DFT results

compound; space group; case; functional; remark; result
hexagonal MnNiGe; P63/mmc; (11-20) surface, 8.2 Å film; LDA; -; "density of states N(E) averaged over approximately EF ± 0.2 eV 0.839 states/eV per atom; DOS spin polarization near EF -28.03 %; maximum local spin moment 2.998 μ_B"
Ta(110); Im-3m, no. 229; d_slab = 11.6 Å; PBEsol; -; density of states N(E) averaged over approximately EF ± 0.2 eV 1.333 states/eV per atom
Ag2Th(11-20); P6/mmm, no. 191; d_slab = 4.8 Å; r2SCAN; -; density of states N(E) averaged over approximately EF ± 0.2 eV 1.062 states/eV per atom
SnGe2(10-11); P-3m1, no. 164; 7.0 Å thick hydrogen-passivated film; AM05; -; density of states N(E) averaged over approximately EF ± 0.2 eV 0.042 states/eV per atom
Ti2ZrN3(010); Immm, no. 71; d_slab = 6.6 Å; PBE; -; density of states N(E) averaged over approximately EF ± 0.2 eV 0.423 states/eV per atom
WNbTe4; Cm, no. 8; ultrathin sheet, layer count 1; LDA; -; density of states N(E) averaged over approximately EF ± 0.2 eV 0.689 states/eV per atom
MoWSi4; Cmmm, no. 65; -; PBEsol; -; density of states N(E) averaged over approximately EF ± 0.2 eV 0.084 states/eV per atom
bcc In; -; -; AM05; -; "density of states N(E) averaged over approximately EF ± 0.2 eV 0.471 states/eV per atom; mean Fermi speed 14.69 10⁵ m/s"
NiCoAsI; P3m1, no. 156; ultrathin sheet, layer count 2; LDA; -; density of states N(E) averaged over approximately EF ± 0.2 eV 0.877 states/eV per atom
GaBNSb; P3m1; (11-20) surface, 8.6 Å film; PBE+D2; -; density of states N(E) averaged over approximately EF ± 0.2 eV 0.087 states/eV per atom
InAg; -; (100)-oriented film, t_film ≈ 12 Å, surface ∥ parent {101}_tet, Sn replacing the outermost In; PBE; doubtful; density of states N(E) averaged over approximately EF ± 0.2 eV 0.414 states/eV per atom
NbP(11-20); P-6m2, no. 187; d_slab = 6.6 Å; r2SCAN; -; density of states N(E) averaged over approximately EF ± 0.2 eV 0.592 states/eV per atom